Calculated properties

## bare monoclinic HfO2(001), ordered monolayer of the alcohol C12H26O (R-OH → RO* + H*, R = dodecyl, H* on a surface anion), 2.53 molecules per nm², 2 per cell
BEEF-vdW on rev-vdW-DF2 geometries results
remark: not checked against measurements; includes a rearrangement of the surface
average reaction energy per adsorbate (uncoated surface and gas as reference, negative = favourable): -2.46 eV

## adsorbate-free Cu(111) surface, ordered monolayer of the carboxylic acid C11H5F17O2 (R-COOH → RCOO* + ½ H2, R = 1H,1H,2H,2H-perfluorodecyl), 3.64 molecules/nm², 2 per cell
rev-vdW-DF2 results
remark: not checked against measurements
average reaction energy per adsorbate (uncoated surface and gas as reference, negative = favourable): -1.23 eV
ΔE_rxn per unit area (vs uncoated surface + gas, negative if exothermic): -4.5 eV/nm²
φ (uncoated substrate): 5.05 eV

## bare rutile TiO2(110), ordered monolayer of the phosphonic acid C8H19O3P (R-PO(OH)2 → RPO3H* + H*, R = octyl, H* on a surface anion), 5.23 molecules per nm², 2 per cell
rev-vdW-DF2 results
remark: not checked against measurements; sensitive to the slab's thickness; not every molecule is bonded to the surface; protons moved, so the layer isn't quite the equation's product
average reaction energy per adsorbate (uncoated surface and gas as reference, negative = favourable): -2.44 eV
ΔE_rxn per unit area (vs uncoated surface + gas, negative if exothermic): -12.7 eV/nm²

## bare α-Al2O3(0001), ordered monolayer of the sulfonic acid C18H38O3S (R-SO3H → RSO3* + H*, R = octadecyl, H* on a surface anion), 3.41 molecules per nm², 2 per cell
BEEF-vdW on rev-vdW-DF2 geometries results
remark: not checked against measurements
average reaction energy per adsorbate (uncoated surface and gas as reference, negative = favourable): -4.01 eV

## adsorbate-free Rh(111) surface, ordered monolayer of the thiol C8H18S (R-SH → RS* + ½ H2, R = octyl), 4.6 molecules/nm², 2 per cell
BEEF-vdW on rev-vdW-DF2 geometries results
remark: not checked against measurements
average reaction energy per adsorbate (uncoated surface and gas as reference, negative = favourable): -1.96 eV
φ (uncoated substrate): 5.36 eV

## bare TiN(100), ordered monolayer of the phosphonic acid C2H7O3P (R-PO(OH)2 → RPO3H* + ½ H2, R = ethyl), 3.74 molecules per nm², 1 per cell
r²SCAN+rVV10 on rev-vdW-DF2 geometries results
remark: not checked against measurements
average reaction energy per adsorbate (uncoated surface and gas as reference, negative = favourable): -3.50 eV
φ (uncoated substrate): 2.80 eV

## adsorbate-free Ru(0001) surface, ordered monolayer of the amine C6H7N (R-NH2 → RNH2*, R = phenyl), 3.17 molecules/nm², 1 per cell
BEEF-vdW on rev-vdW-DF2 geometries results
remark: not checked against measurements
average reaction energy per adsorbate (uncoated surface and gas as reference, negative = favourable): -0.87 eV
φ (uncoated substrate): 5.23 eV

## bare W(110), ordered monolayer of the alkyne C6H10 (R-C≡CH → RCC* + ½ H2, R = butyl), 3.54 molecules per nm², 1 per cell
rev-vdW-DF2 results
remark: not checked against measurements
average reaction energy per adsorbate (uncoated surface and gas as reference, negative = favourable): -4.10 eV
ΔE_rxn per unit area (vs uncoated surface + gas, negative if exothermic): -14.5 eV/nm²
φ (uncoated substrate): 5.06 eV

## adsorbate-free Mo(110) surface, ordered monolayer of the carboxylic acid C12H24O2 (R-COOH → RCOO* + ½ H2, R = undecyl), 3.58 molecules/nm², 1 per cell
BEEF-vdW on rev-vdW-DF2 geometries results
remark: not checked against measurements; a carboxylate has bent over, and binds through its carbon too
average reaction energy per adsorbate (uncoated surface and gas as reference, negative = favourable): -2.50 eV